{"formula": "vacant Al site near the interface of SiO2 on both polar faces of Al0.25Ga0.75N", "case": "0.6 Å into the Al0.25Ga0.75N from interface 1, the metal face, (0001), of Al0.25Ga0.75N against SiO2, at a site bonded to 3 N + 1 O", "xc": "HSE06", "remark": "one site in one model; the defect moves or rebonds away from this site", "net spin moment (charge state +4) [μB]": 1, "shortest distance across the vacancy, N-N (charge state +4) [Å]": 1.09, "largest Hirshfeld spin of one atom, on N (charge state +4) [μB]": 0.76}
{"formula": "otherwise clean adatom-terminated Ge(111)(2×2)", "case": "reaction I* + H* → HI(g) (recombinative desorption) at an adatom and the nearest rest atom (Ge-I and Sn-H), 1.66 nm² supercell", "xc": "HSE06-D3(BJ)//r2SCAN+rVV10", "remark": "r2SCAN+rVV10 missed its lab check on barriers; the saddle may be that of another motion", "activation barrier [eV]": 1.07, "reverse barrier (from the adsorbed products) [eV]": 0.09, "overall barrier (largest rise from any state to a later one, desorption included) [eV]": 1.45}
{"formula": "OsSi (osmium monosilicide)", "sg": "Pm-3m, no. 221", "case": "free-standing 1.52 nm diameter [100] nanowire, wire stoichiometry Os21Si21, 42-atom 1D unit cell, axial current, 300 K, resolved by projection on spheres around the atoms", "xc": "r²SCAN", "share of the ballistic conductance (on the undercoordinated atoms) [%]": 76.0}
{"formula": "S-covered Rh(111) at a coverage of 8.0 S atoms/nm², starting from the clean surface", "case": "reaction 1/2 S2(g) → S(surface), 0.75 nm² supercell", "xc": "r2SCAN+rVV10", "remark": "this method missed its lab check; r2SCAN+rVV10's magnetism here may be an artefact", "mean reaction energy (from zero up to this coverage) [eV]": -2.71, "mean reaction energy (from 5.4 per nm² up to this coverage) [eV]": -1.65}
{"formula": "clean InP(110)", "case": "reaction Ti(NMe2)4 → Ti(NMe2)3* + NMe2* (dissociative adsorption), 1.47 nm² supercell", "xc": "ωB97M-V//r2SCAN+rVV10", "remark": "not checked against measurements", "adsorption energy before reaction (negative if bound) [eV]": -1.70, "reaction energy (from the separated reactants to the product) [eV]": -1.18}
{"formula": "gaseous Se(CF3)2", "case": "name: bis(trifluoromethyl)selenium", "xc": "binary-encounter-Bethe (BEB) theory on G0W0 levels//ωB97X-D3(BJ)", "remark": "not checked against measurements", "total electron-impact ionization cross section at 100 eV [Å²]": 13.2, "total electron-impact ionization cross section at 200 eV [Å²]": 11.8, "total electron-impact ionization cross section at 500 eV [Å²]": 7.71, "total electron-impact ionization cross section at 1000 eV [Å²]": 4.88}
{"formula": "rutile GeO2 (P42/mnm) with a 6.25% W fraction on the Ge sublattice (2.2×10²¹ cm⁻³)", "case": "neutral dopants repeated periodically, r2SCAN lattice constants of the undoped host, site symmetry mmm (D_2h), SOC neglected", "xc": "r²SCAN", "remark": "not checked against measurements; another form is close in energy, and other methods may prefer it; dopant states pin the Fermi level, so the carrier count is an estimate", "calculated mean energy of the majority-spin impurity band in the gap (above the valence band edge) [eV]": 1.76, "calculated bottom of the majority-spin impurity band in the gap (above the valence band edge) [eV]": 1.64, "calculated top of the majority-spin impurity band in the gap (above the valence band edge) [eV]": 1.84, "filling of the majority-spin impurity band in the gap [%]": 100, "share on W of the majority-spin impurity band in the gap [%]": 77, "share on W's neighbors of the majority-spin impurity band in the gap [%]": 6}
{"formula": "free-standing Hf0.5Zr0.5O2 slab (parent phase: monoclinic P21/c, orientation: (-111), cation layers: 6)", "case": "Hf and Zr in alternate planes, bare, 1 Mg on Hf sites and 1 O vacancy per 44 Å² cell, dopants in the outermost cation layer", "xc": "r2SCAN+rVV10", "remark": "not checked against measurements", "mean effective coordination number of Mg": 3.9, "mean bond length of Mg [Å]": 2.034, "mean Bader charge of Mg [e]": 1.70, "shortest distance from Mg to O vacancy [Å]": 2.35, "mean change in the bond vectors far from the dopants [Å]": 0.01}
{"formula": "HfO2 on SiO2 (both amorphous)", "case": "O atom (bonded to 1 O at 1.44 Å and 2 Hf at 2.14 Å; 2.5 Å from the defect's centre; 1.0 Å into the amorphous HfO2 from the interface) at interstitial O (charge 0; 0.7 Å into the amorphous SiO2 from the interface) in a stack", "xc": "HSE06 ΔSCF", "remark": "atoms' shifts narrowly missed their lab check; one small model of the interface; includes a wider rearrangement of the stack; atoms move off their sites", "core-level O 1s binding-energy shift (relative to the same atom without the defect) [eV]": 1.84}
{"formula": "In-for-W substitution in amorphous W4N", "case": "site average", "xc": "PBEsol on r2SCAN geometries", "remark": "not checked against measurements; a learned potential made the glass; only 2 sites gave a value; sites were chosen for an easy hop of the host's atom", "binding energy to a neighbouring W vacancy (positive if they attract) [eV]": 0.86}
{"formula": "amorphous In-Ga-Zn oxide (In:Ga:Zn = 5:1:6)", "case": "Zn atom (bonded to 4 O; 3.99 Å from the defect) at interstitial H (charge -1; as H on metal; nearest metals Zn at 1.6 Å, Zn at 1.7 Å, In at 3.1 Å, In at 3.4 Å and Zn at 3.4 Å)", "xc": "HSE06 on r2SCAN geometries", "remark": "such values missed their lab check; a learned potential made the glass; usually not the lowest form at this charge; includes a lasting rearrangement of the glass; the sign means little, as η is near 1", "quadrupole coupling C_Q of ⁶⁷Zn [MHz]": -15.6}
{"formula": "m-zirconia", "case": "N–Al complex (N_O–Al_Zr), charge +3, spin 1/2, on the O site with 3 Zr at a mean 2.09 Å, about C1 symmetry, nucleus: Zr with 7 O at 2.07 to 2.31 Å, 3.23 Å from the atom with the most spin", "xc": "r2SCAN on HSE06 geometries", "quadrupole coupling eQVzz/h of ⁹¹Zr [MHz]": -44.2, "net spin on the atom (in its Voronoi cell) [electrons]": 0.013}